Crystal, Space group, Theory, Energy of mixing from InN and AlN in the P63mc structure [meV/atom]
ordered Al0.25In0.75N, P6_3mc, MACE-MPA-0+D3(BJ) (machine-learned potential), 17.96